First-principles data

RPBE gives the (001) surface of Th3As5S (Pmmn) an OH adsorption energy (RPBE) of -0.14 eV and a RPBE ΔΔE_ads (H − OH) of -0.05 eV.